Calculated properties

ordered Hf0.25Zr0.75O2 (C222) was studied in PBE, where its lowest optical phonon at the zone centre (negative if imaginary) equals 117.5 cm⁻¹.

Nb2Zr2N3 (I4/mmm) was studied in PBE, where its volume equals 12.9 Å³/atom.

YHF (F-43m) was studied in PBE, where its density of states within about 0.2 eV of the Fermi level equals 0.423 states/eV per atom and its mean Fermi velocity equals 4.307 10⁵ m/s.

Within PET-OMAD-S (machine-learned potential), TaNbW2S8 (Pm) is found to have a volume of 17.8 Å³/atom.

Sn2Ge3S2Te3 (Cm) (-0.8% uniaxial strain parallel to [010]) was studied in r²SCAN, where its volume equals 27.2 Å³/atom.

SrCaPt3O8 (R3m) was studied in MACE-MPA-0 (machine-learned potential), where its volume equals 14.1 Å³/atom.

Ca4BiNbS8 (C2/m) was studied in PET-MAD-S 1.6 (machine-learned potential), where its formation energy equals -1.51 eV/atom.

Within PBE, ordered Zr0.5Ti0.5N (P4/mmm) (ε_biax = +0.5% in the (110) plane) is found to have a volume of 11.1 Å³/atom.